Calculated properties

DFT (PBEsol) gives Sc2CuGa2 (No. 38) a formation energy of -0.5 eV/atom. SCAN+rVV10 gives ScIn3C3 (No. 194) (remark: doubtful: it includes the strain energy of another functional's geometry) a formation energy of 0.4 eV/atom. OFR2 predicts that La2Sn2O5Se2 (No. 139) has a formation energy of -2.2 eV/atom. DFT (PBEsol) gives CsRbPtC2 (P3m1) a formation energy of 0.0 eV/atom. DFT (PBEsol) predicts that BaCdAsF (No. 129) has a formation energy of -1.9 eV/atom. DFT (PBEsol) predicts that Ag2Al2SeS3 (No. 12) has a formation energy of -0.6 eV/atom. DFT (PBEsol) predicts that La4BiAs2Te (Imma) has a formation energy of -1.4 eV/atom. SevenNet-0+D3(BJ) (machine-learned potential) gives C3Cl3N3 (No. 15) a formation energy of -0.1 eV/atom. PET-OMat-S (machine-learned potential) predicts that InB4N2As3 (R3m) has a formation energy of 0.2 eV/atom. PBEsol+D3(BJ) predicts that Ca2InSbO6 (No. 146) has a formation energy of -2.3 eV/atom. r2SCAN-L predicts that PuSi (Pnma) (remark: doubtful: it includes the strain energy of another functional's geometry) has a formation energy of -0.7 eV/atom. When Cs2ThCl6 (P-3m1) is measured, the formation enthalpy is -508.7 kcal/mol (298 K, solution calorimetry). r2SCAN meta-GGA gives Cs2ThCl6 (No. 225) a formation energy of -2.5 eV/atom.